DFT results

| crystal | space group | system | functional | remark | result |
|---|---|---|---|---|---|
| monoclinic CuAlSeS (11-1) | Cc | - | DFT (r2SCAN) | - | specific surface energy 0.52 J/m² |
| Ag2CdSnTe3S | Cm | interstitial H | a hydrogen-like model (on r²SCAN+rVV10's band mass) | a hydrogen-like estimate | depth ΔE of the deepest defect level from the closer of Ec and Ev 0.01 eV; position of the defect's donor level below E_CBM 0.01 eV |